DFT results

## NiTiF6 (Fm-3m), on the lattice of NiZrF6
PBE+U results
bulk modulus: 46 GPa

## Rb2KInF6 (Fm-3m)
PBE+D3(BJ) results
theoretical band gap: 5.50 eV